DFT results

Calculations on triclinic Hg6Si3Te11 [P1] with r²SCAN yield a mass density of 6.49 g/cc, a decomposition energy (negative if stable) of 50 meV per atom and an atomisation energy per atom of 2.20 eV/atom.
With r²SCAN, we obtain for trigonal U2Pt5In4 intermetallic [P-3m1] a formation energy per atom of -0.7 eV/atom.
With r2SCAN+rVV10, we obtain for orthorhombic sodium copper manganese oxide NaCuMn2O6 [Cmcm] a shear modulus G of 51 GPa and a modulus of elasticity of 127 GPa.
With r2SCAN+U, we obtain for Cs2MoO3(SeO3) [Pnma] a calculated electronic band gap of 4.1 eV.
With GGA-PBE, we obtain for anti-Ruddlesden-Popper OSb2Sr4 a mass density of 4.67 g/cc, a decomposition energy (negative if stable) of -71 meV per atom and an atomisation energy per atom of 3.72 eV/atom.
With r²SCAN, we obtain for orthorhombic silver selenate [Fddd] a net magnetization of 0.0 μB per atom.
With r²SCAN, we obtain for orthorhombic uranium molybdenum boride UMo2B6 [Immm] (ISPIN = 1) a mass density of 9.03 g/cc, an atomisation energy per atom of 6.45 eV/atom and an electronic density of states at the Fermi level N(E_F) of 0.60 per eV per atom.
As measured, KN3 (I4/mcm) has a density of 2.038 g/cm³. Calculations on KN3 [Pnnm] with PBE0 yield a calculated direct band gap of 6.64 eV and a mass density of 1.66 g/cc.
Calculations on UOs2Be2 [I4/mmm] with r²SCAN yield a net magnetization of 0.4 μB per atom.
With r²SCAN, we obtain for LiBeSb [F-43m] a K_0 of 58 GPa.
With r²SCAN, we obtain for tetragonal barium lead copper fluoride BaPbCu2F8 [I422] a largest site-resolved magnetic moment of 0.75 μB, a saturation magnetisation μ_0M_s of 0.00 T and a magnetic energy difference ΔE = E_other − E_FM (lowest-energy other order) of -1 meV per magnetic atom.
Calculations on Li2Ni3F8 [R-3m] with r2SCAN+U yield an average volume per atom of 11 Å^3/atom.